{"formula": "a-Sn0.56In0.2Si0.15Ga0.09O1.86", "xc": "r²SCAN+rVV10", "remark": "a learned potential made the glass; this method failed its lab check; its conductivities tend to be low", "Allen-Feldman thermal conductivity at 300 K [W/(m K)]": 0.739, "thermal diffusivity at 300 K [mm²/s]": 0.309}